Simulation summary

Mn3TaTi2 in P4/mmm, No. 123, (110) surface plane, thickness t = 4.2 Å by PBEsol => surface formation energy 2.82 J m⁻²
AgY5 in P4/mmm, No. 123, (110) surface plane, thickness t = 10.0 Å by SOGGA (remark: doubtful: it includes the strain energy of another functional's geometry) => surface formation energy 1.04 J m⁻²
NiSrSi in P213, No. 198, (001) surface plane, thickness t = 9.4 Å by HSE06 (remark: doubtful: it includes the strain energy of another functional's geometry) => surface formation energy 1.16 J m⁻²
Sn3La4Sr2O2 in I4/mmm, No. 139, (101) surface plane, thickness t = 14.5 Å by r2SCAN => surface formation energy 0.77 J m⁻²
SnAu9 in C2/m, No. 12, (100) surface plane, thickness t = 9.3 Å by PBEsol => surface formation energy 1.13 J m⁻²
Sc8C2N3 in C2/m, No. 12, (110) surface plane, thickness t = 11.0 Å by PET-OMAD-S (machine-learned potential) => surface formation energy 1.32 J m⁻²
NiYO3 in Pnma, No. 62, (001) surface plane, thickness t = 10.3 Å by HSE06 (remark: doubtful: it includes the strain energy of another functional's geometry) => surface formation energy 1.24 J m⁻²
RhV4 in C2/m, No. 12, (010) surface plane, thickness t = 8.3 Å by HSE06 (remark: doubtful: it includes the strain energy of another functional's geometry) => surface formation energy 2.90 J m⁻²
RuCs4O4 in C2/m, No. 12, (010) surface plane, thickness t = 13.2 Å by r2SCAN+rVV10 (remark: doubtful: it includes the strain energy of another functional's geometry) => surface formation energy 0.55 J m⁻²
In8Ag in I4/mmm, No. 139, (110) surface plane, thickness t = 13.9 Å by HSE03 (remark: doubtful: it includes the strain energy of another functional's geometry) => surface formation energy 0.35 J m⁻²
Ni8Co4Mn in C2/m, No. 12, (100) surface plane, thickness t = 11.7 Å by r2SCAN => surface formation energy 2.66 J m⁻²
Hg2Cd3Se2Te3 in Cm, No. 8, (010) surface plane, thickness t = 4.5 Å by PBEsol => surface formation energy 0.19 J m⁻²
RbSb in P212121, (100) surface, 10.8 Å film by PBEsol => surface formation energy 0.34 J m⁻²
CoRuHfSc in F-43m, No. 216, (110) surface plane, thickness t = 8.9 Å by PBEsol => surface formation energy 2.22 J m⁻²
SrCl4 in P-1, No. 2, (100) surface plane, thickness t = 15.3 Å by r2SCAN => surface formation energy 0.19 J m⁻²
AgAu4Pt in Cmc21, No. 36, (110) surface plane, thickness t = 8.4 Å by PET-OMAD-S (machine-learned potential) => surface formation energy 1.26 J m⁻²
LiCrGe2O6 in C2/c, (010) surface, 8.5 Å film by HSE06 => surface formation energy 1.74 J m⁻²
Pd3MoHf4 in P4/mmm, No. 123, (110) surface plane, thickness t = 11.5 Å by PET-OMAD-S (machine-learned potential) => surface formation energy 1.74 J m⁻²
Zn6S5Se in P31m, No. 157, (10-10) surface plane, thickness t = 5.7 Å by Stillinger-Weber (force field) => surface formation energy 1.16 J m⁻²
Cu5Mo in P4/mmm, No. 123, (110) surface plane, thickness t = 5.4 Å by PBEsol => surface formation energy 2.22 J m⁻²
ordered BaSe0.8Te0.2 in Immm, No. 71, (100) surface plane, thickness t = 7.0 Å by PBEsol => surface formation energy 0.69 J m⁻²
Al4Pd3Mn in P4/mmm, No. 123, (110) surface plane, thickness t = 8.4 Å by HSE06 (remark: doubtful: it includes the strain energy of another functional's geometry) => surface formation energy 1.16 J m⁻²
Fe8Sn in I4/mmm, (001) surface, 3.6 Å film by PBEsol => surface formation energy 2.42 J m⁻²
Pd8SbSe2 in C2/m, No. 12, (100) surface plane, thickness t = 13.9 Å by r2SCAN => surface formation energy 0.59 J m⁻²
MoWLa2C3 in Cm, No. 8, (010) surface plane, thickness t = 6.8 Å by rev-vdW-DF2 (remark: doubtful: it includes the strain energy of another functional's geometry) => surface formation energy 1.86 J m⁻²
NbCaB4 in P6/mmm, No. 191, (11-20) surface plane, thickness t = 7.7 Å by HSE06 (remark: doubtful: it includes the strain energy of another functional's geometry) => surface formation energy 2.63 J m⁻²
TiTaAl2C4 in C2/m, (010) surface, 7.7 Å film by PET-OMat-S (machine-learned potential) => surface formation energy 2.46 J m⁻²
Au5Sc in P-62m, No. 189, (10-10) surface plane, thickness t = 17.3 Å by PBEsol => surface formation energy 1.22 J m⁻²
Cu2AuPd2 in C2/m, No. 12, (001) surface plane, thickness t = 4.3 Å by PBEsol => surface formation energy 1.97 J m⁻²
ZnO in I4/m, (110) surface, 17.4 Å film by WC (remark: doubtful: it includes the strain energy of another functional's geometry) => surface formation energy 0.63 J m⁻²
Bi2SnMg in I-42d, No. 122, (110) surface plane, thickness t = 14.2 Å by rev-vdW-DF2 (remark: doubtful: it includes the strain energy of another functional's geometry) => surface formation energy 0.44 J m⁻²
MgZn2O3 in P-3m1, (11-20) surface, 7.5 Å film by HSE06 => surface formation energy 1.87 J m⁻²